Q: What does LDA give for AuRhO2 [R-3m]?
A: The volume is 12.3 Å³/atom.

Task: estimate the GGA-PBEsol result for MnCoRhSn [#47].
Answer: lowest optical phonon at the zone centre (negative if imaginary) 117.2 cm⁻¹